Computed values

DD-PBE0 on HSE06 geometries gives a pair made of a missing oxygen atom and niobium substituting for hafnium in monoclinic hafnium dioxide (charge -2, spin 1/2, on the O site with 4 Hf at a mean 2.20 Å, about C1 symmetry, nucleus: O with 2 Hf at 2.01 to 2.02 Å and 1 Nb at 2.08 Å, 2.08 Å from the atom with the most spin) (remark: the sign means little, as η is near 1) an eQV_zz/h at the ¹⁷O nucleus of -1.00 MHz.